Calculated properties

| Formula | Case | Method | Remark | B 1s XPS shift due to initial-state effects, relative to B with 3 bonded F neighbors in BF3 vapor [eV] |
|---|---|---|---|---|
| Si(111), with one CH3 on each top Si atom | B atom (in BF2; bonded to 2 F, and to C of the surface) of reacted BF3 (split into CH3BF2 (with CH3 from the slab, with no bond to the surface) and F (on Si)), coverage 0.87 per nm² | r²SCAN ΔSCF on r²SCAN+rVV10 geometries | not checked against measurements; other products may be lower | -2.31 |